{"formula": "AlCaSiH", "sg": "P3m1", "xc": "DFT-r2SCAN", "mass per unit volume [g/cm3]": 2.29, "formation energy with respect to competing phases [meV per atom]": 5, "atomisation energy per atom [eV/atom]": 3.64}
{"formula": "Zr₂MnLi₂Br₁₂", "sg": "P-31m", "xc": "PBEsol, quasi-harmonic to first order", "PBEsol coefficient of linear thermal expansion (CLTE) at 300 K, averaged over the three axes [ppm/°C]": 41.0, "thermodynamic Gruneisen parameter γth from PBEsol at T = 300 K": 1.26, "PBEsol thermal pressure coefficient at 300 K [MPa/K]": 1.77}
{"formula": "Mg₆SbPN₂", "sg": "P4/mmm", "case": "temperature: 300, carriers: holes, doping: 19", "xc": "r2SCAN's bands with HSE06's correction to the gap (without spin-orbit coupling)", "computed Eg of the input bands [eV]": 1.69}
{"formula": "GaBN2", "sg": "R-3m", "xc": "DFT-HSE06", "ΔEf [eV/atom]": -0.4}